DFT results

DFT (r2SCAN) predicts that C$_{3}$OSTi$_{6}$ [C2] has an average distance between O and its 6 nearest neighbours of 2.269 Å and an average distance between S and its 6 nearest neighbours of 2.351 Å.